{"formula": "amorphous InGaZnO₄ (a-InGaZnO₄)", "case": "In atom (bonded to 5 O; 3.19 Å from the defect) at an O vacancy holding one H (charge +1; as H on metal; the missing O was bonded to 1 In, 1 Ga and 1 Zn; nearest metals Zn at 2.0 Å, Ga at 2.0 Å, In at 2.5 Å, Ga at 2.7 Å and Ga at 3.1 Å)", "xc": "r2SCAN", "remark": "not checked against measurements; a learned potential made the glass; without the cell's charged background, about 0.2 eV higher per unit of positive charge; with the core hole its sign may differ", "initial-state In 1s binding-energy shift (relative to its element's mean in the defect-free film) [eV]": 0.68, "initial-state In 1s binding-energy shift (relative to the same atom without the defect) [eV]": -0.04}